DFT results

1. O solute at the (11-24)[1-100] symmetrical tilt grain boundary in hcp Ru, solute coverage of one atom per 0.65 nm²: r2SCAN meta-GGA (remark: not checked against measurements; the host has moments that may be an artifact) segregation energy to the free surface from an interstitial site in bulk ruthenium, solute left where cleavage leaves it (negative if bound) -4.11 eV